Simulation summary

Q: What does AM05 give for Sr₂CuAuO₄ (#12)?
A: The calculated band gap E_g is 1.2 eV.

Task: estimate the r2SCAN0 result for GeAs₄STe₆ (#164) (biaxially strained by +1% in the (0001) plane).
Answer: calculated band gap E_g 1.1 eV